{"compound": "Rb2LaBiSe4", "space_group": "P2/m, #10", "method": "r²SCAN+rVV10", "DOS effective mass m_d* of the conduction band [mₑ]": 0.59, "effective density of states in the conduction band at 300 K [cm⁻³]": 1.1e+19, "energy difference between the first and second conduction bands [eV]": 0.82, "hole effective mass [mₑ]": 1.0, "m_h* (DOS) [mₑ]": 1.8, "N_v at 300 K [cm⁻³]": 6.2e+19}
{"compound": "perovskite ScCrO3", "method": "r²SCAN+U", "DOS effective mass m_d* of the conduction band [mₑ]": 2.9, "effective density of states in the conduction band at 300 K [cm⁻³]": 1.2e+20, "splitting between the lowest CB and the next like-spin CB [eV]": 0.11, "hole effective mass [mₑ]": 5.2, "m_h* (DOS) [mₑ]": 8.6, "N_v at 300 K [cm⁻³]": 6.4e+20}